Task: estimate the ωB97M-V//ωB97X-D3(BJ) result for the reaction Si(GeH3)Cl3⁺(g) → Si(GeH3)Cl2(g) + Cl⁺(g) (remark: not checked against measurements).
Answer: 0 K dissociation energy 8.04 eV

Q: What does ωB97M-V//ωB97X-D3(BJ) give for the gas-phase dissociation Zr(O)H2⁺ (rearranged) → ZrH2⁺ + O (remark: not checked against measurements)?
A: The 0 K dissociation energy is 7.37 eV.